First-principles data

According to r²SCAN, Y2BiO2 (I4/mmm, tetragonal) (+3.6% uniaxial strain along [100], other dimensions held) has a D(E) averaged from about 0.2 eV below to about 0.2 eV above EF of 0.126 states/eV per atom and a uniaxial tensile stress (negative in compression) of 4.336 GPa.

According to rev-vdW-DF2, TiVSn2S8 (P2/m, monoclinic) (+2% biaxial strain in the (001) plane) has a volume per atom of 21.2 A^3/atom.

According to HSE06, In3As2Sb (P-3m1, trigonal) (+1.2% uniaxial strain along [0001]) has a computed bandgap energy of 0.00 eV.

At the PBEsol level, CuHgAlTe3 (Cm, monoclinic) shows a Debye temperature from elastic wave velocities of 194.8 K.

According to WC, Au2CuBi (Fm-3m, cubic) has a formation energy from the elements of 0.26 eV atom⁻¹.

At the PET-OMat-S (machine-learned potential) level, CsHgAlCl6 (P312, trigonal) shows a c44 of 5.35 GPa, a ν_VRH of 0.358, a longitudinal wave velocity of the polycrystalline aggregate of 2.636 km s⁻¹, a transverse acoustic velocity vT in polycrystalline form of 1.241 km s⁻¹ and a Debye temperature from elastic wave velocities of 129.2 K.

According to HSE06, Cd4SiGe3N8 (P-4, tetragonal) has a computed bandgap energy of 2.36 eV.

At the r2SCAN+rVV10 level, C14H8Se2 (P2_1/c, monoclinic) (+2% biaxial strain in the (100) plane) (remark: doubtful) shows a directional harmonic mean hole mass ⟨1/mh*⟩⁻¹ of 3.051 m_0.

According to vdW-DF2, CaCoRuSiGe (P4mm, tetragonal) has a volume per atom of 17.9 A^3/atom.

At the rVV10 level, C4H16Cl4FeN2 (P2_1/c, monoclinic) (at 2 GPa) (remark: without LO-TO splitting) shows a highest Γ-point phonon frequency of 3216 cm^-1.

At the r²SCAN level, PdPt6 (R-3m) shows a volume per atom of 15.4 A^3/atom.

According to PBEsol, BeAs2 (C2/c) (at 16 GPa) has a volume per atom of 16.1 A^3/atom.

According to LDA, Co4PdCu (P-6) (on the lattice of Co4NiCu) has a net magnetization of 1.09 μB/atom.

According to PBEsol, PbSbAsO6 (P312, trigonal) has an electron effective mass m* of 0.36 m_0.

According to r2SCAN+rVV10, NiCu8In5 (Amm2) (remark: doubtful: it includes the strain energy of another functional's geometry) has a formation energy from the elements of 0.04 eV atom⁻¹.

At the N12 level, Y2Pt3PdCd2 (P3m1, trigonal) shows a volume per atom of 19.8 A^3/atom.